## gaseous SnMe3(OSiH3)⁺, doublet, cation of: trimethyl(siloxo)tin
ωB97X-D3(BJ) results
largest C-Sn-O angle: 114 degrees

## gaseous SnMe3(OiPr)⁻, doublet, anion of: isopropoxotrimethyltin
ωB97X-D3(BJ) results
remark: the ion is at best metastable
largest C-Sn-O angle: 168 degrees